Simulation summary

A (001) slab of RuTa2 (#139) (14.5 Å film) was studied in hybrid DFT (HSE06) (remark: doubtful: it includes the strain energy of another functional's geometry), where its surface energy equals 4.12 J/m². Within hybrid DFT (HSE06), a (311) slab of L12 Ni3Si (7.3 Å film) (remark: doubtful: it includes the strain energy of another functional's geometry) is found to have a surface energy of 2.37 J/m². A (11-20) slab of InTi2N (#160) (7.6 Å film) was studied in DFT (r2SCAN), where its surface energy equals 1.90 J/m². A (101) slab of Ru3NbTi2 (#123) (8.7 Å film) was studied in DFT (r2SCAN), where its surface energy equals 2.86 J/m². Within DFT (PBEsol), a (10-10) slab of SnCu2Sr (#194) (7.6 Å film) is found to have a surface energy of 1.09 J/m². A (010) slab of GaCrAg2F8 (#65) (3.8 Å film) was studied in DFT (PBEsol), where its surface energy equals 0.09 J/m². The (010) surface of Ga2Al3As3Sb2 (Imm2) (8.3 Å film) was studied in DFT (PBEsol), where its surface energy equals 0.65 J/m². Within MACE-MPA-0 (machine-learned potential), a (110) slab of Zn2CdRb2O4 (#12) (13.1 Å film) is found to have a surface energy of 0.38 J/m².